GGA-PBEsol gives HfIr5Al4 (P4/mmm) (+2.25% uniaxial strain along [001]) a theoretical band gap of 0.0 eV.

LDA predicts that Fe2CuPdTe8 (C2/m) has a theoretical band gap of 0.0 eV.

WC predicts that ordered Ir<sub>2</sub>Te<sub>1.25</sub>S<sub>1.75</sub> (P1, no. 1) (-2.4% equibiaxial strain in (001)) has a theoretical band gap of 0.0 eV.

r²SCAN gives MoRuIrO<sub>6</sub> (P3m1, no. 156) (-1.2% equibiaxial strain in (0001)) a theoretical band gap of 0.0 eV.

HSE predicts that Pt2Ni3In4 (P3m1) has a theoretical band gap of 0.0 eV.

GGA-PBEsol gives ordered Ba<sub>0.5</sub>Ca<sub>0.5</sub>Cu<sub>4</sub>P<sub>2</sub> (C2/m, no. 12) (-0.75% equibiaxial strain in (100)) a theoretical band gap of 0.0 eV.

HSE gives Mg<sub>3</sub>S<sub>2</sub>Se (P6<sub>3</sub>mc, no. 186) (pressurized to 2 GPa) a theoretical band gap of 4.1 eV.

HSE06+D3(BJ) predicts that AuCl<sub>3</sub> (auric chloride) (P2<sub>1</sub>/c, no. 14) (shear strain of +1.5% between the [001] and [010] directions) has a theoretical band gap of 2.4 eV.

vdW-DF3-opt2 gives ordered Rb<sub>0.25</sub>K<sub>1.75</sub>O (Imm2, no. 44) a theoretical band gap of 0.4 eV.

HSE predicts that Zr<sub>2</sub>TiPd<sub>2</sub>Ni<sub>2</sub>As<sub>4</sub> (Pm, no. 6) (-1.5% equibiaxial strain in (001)) has a theoretical band gap of 0.0 eV.

GW (G0W0 from LDA) predicts that SnBr2 (Pnma) has a theoretical band gap of 3.4 eV. As measured, it has a band gap of 3.4 eV.

HSE gives PdPtGe2S6 (Cm) (on the lattice of PdPtSi2S6) a theoretical band gap of 2.1 eV.

HSE gives Al₂LuYO₆ (No. 164) a theoretical band gap of 5.3 eV.

AM05 gives TaTiCo3Cu (R3m) a theoretical band gap of 0.0 eV.

WC predicts that Mg<sub>4</sub>RhAu (Cmmm, no. 65) has a theoretical band gap of 0.0 eV.

HSE predicts that Li<sub>3</sub>CrO<sub>8</sub> (I-42m, no. 121) has a theoretical band gap of 3.2 eV.